First-principles data

Compound & Case & Functional & Closest N(ads)–Rh(surf) contact [Å] & d(N–H) in the adsorbate [Å] \\
\hline
adsorbed NH$_3$ on Rh(111) with preadsorbed Cl at 7.0 atoms/nm² & 1.01 nm² cell & rev-vdW-DF2 & 2.10 & 1.03 \\